Crystal & Space group & Case & Method & Remark & Result & observed \\
\hline
AlIn$_7$P$_2$As$_6$ & Pm & - & PBEsol+D3(BJ) & doubtful: it includes the strain energy of another functional's geometry & enthalpy of formation -0.13 eV/atom & - \\
SnZrSSe$_3$ & Cm & isolated sheet, 1 layer thick & PBE+D3(BJ) & - & theoretical band gap E$_g$ 0.00 eV & - \\
alpha-quartz GeO2 & P3221 & - & r²SCAN0 & - & theoretical band gap E$_g$ 6.27 eV & band gap 6.6 eV (hexagonal, quartz type) \\
Cd$_4$TeS$_3$ & P$\bar{4}$3m & - & PBE0@PBE & - & theoretical band gap E$_g$ 2.20 eV & - \\
ReMnSb$_8$ & P1 & - & DFT (PBEsol) & doubtful: the cell and its end members may not have kept one structure & alloy formation enthalpy from the P$\bar{1}$ parent compounds ReSb$_4$ and MnSb$_4$ 12.48 meV atom⁻¹ & - \\
AlSe & C2/m & isolated sheet, 2L & r²SCAN+D3(BJ) & - & valence band maximum below the vacuum level 5.20 eV & - \\
Ga$_8$HfNa(010) surface & C2/m & thickness t = 4.5 Å & DFT (PBEsol) & - & average nearest-neighbor distance 2.750 Å; z$_{max}$ − z$_{min}$ of the slab's atomic positions 3.816 Å; smallest interatomic separation 2.658 Å & - \\
Cr$_2$MgO$_4$ & Fd$\bar{3}$m & neutral Mg vacancy defect, 28-atom host supercell, chemical potentials taken from the elemental phases & DFT (r2SCAN) & not the ground state & defect formation enthalpy ΔH$_f$ 6.57 eV & - \\